We ran PBEsol on AlInCu₂O₄ in Imm2 (-2% biaxial strain in the (100) plane) and found that its electron effective mass is 0.59 m0.

We ran GFN1-xTB (tight binding) on AlGaIn₂N₄ in P3m1 (-0.8% biaxial strain in the (0001) plane) and found that its mean atomic volume is 14.7 Å³/atom.